1. V<sub>5</sub>CrRu<sub>4</sub> (P4/mmm, no. 123): rev-vdW-DF2 enthalpy of formation -0.23 eV/atom
2. Y<sub>3</sub>InS<sub>6</sub> (Cmc2<sub>1</sub>, no. 36), keeping the Bi<sub>3</sub>InS<sub>6</sub> lattice: DFT-PBEsol (remark: doubtful) reciprocal of the direction-averaged inverse hole effective mass 0.709 m0
3. Hf<sub>4</sub>Fe<sub>3</sub>Rh (Pmmm, no. 47): DFT-PBEsol enthalpy of formation -0.48 eV/atom
4. Ga<sub>5</sub>Te<sub>6</sub> (C2/m, no. 12): DFT-r2SCAN (remark: without LO-TO splitting) highest Γ-point phonon frequency 174 cm-1
5. CrPt<sub>12</sub>Sn<sub>3</sub> (P4/mmm, no. 123): DFT-PBEsol enthalpy of formation -0.34 eV/atom
6. Bi<sub>2</sub>S<sub>2</sub>Te (I4/mmm, no. 139): r2SCAN+D4 enthalpy of formation -0.21 eV/atom
7. TiCoP (F-43m): PET-OMat-S (machine-learned potential) K<sub>0</sub> 183 GPa
8. CaHgZnSi<sub>2</sub> (I-4m2, no. 119): DFT-r2SCAN enthalpy of formation -0.19 eV/atom